Calculated properties

- TiTaO4 (P-4m2): LAK total magnetic moment per atom 0.17 μ_B/atom
- LiCo₂Tl (#194): PBEsol total magnetic moment per atom 0.66 μ_B/atom